Crystal; Symmetry; Method; Result
α-titanium; P63/mmc; LDA; "electronic DOS in a window of about ±0.2 eV centered on the Fermi energy 1.091 states/eV per atom; mean magnitude of the group velocity on the Fermi surface 2.706 10⁵ m/s"
ThCr2Si2-type BaCo2As2; I4/mmm; PBE; "electronic DOS in a window of about ±0.2 eV centered on the Fermi energy 0.744 states/eV per atom; spin polarisation near the Fermi level 30.50 %; largest atomic spin magnetic moment 0.493 Bohr magnetons"